Calculated properties

trigonal Sc3V6C8 [P31m, No. 157]; r2SCAN; bulk modulus K: 219 GPa